Computed values

Q: What does r2SCAN meta-GGA give for PdCu14Ge [Amm2]?
A: The Pd 4d contribution to N(E<sub>F</sub>) in states per eV per Pd atom is 0.26, the Cu 3d contribution to N(E<sub>F</sub>) in states per eV per Cu atom is 0.11, the Ge 4s contribution to N(E<sub>F</sub>) in states per eV per Ge atom is 0.054 and the Ge 4p contribution to N(E<sub>F</sub>) in states per eV per Ge atom is 0.53.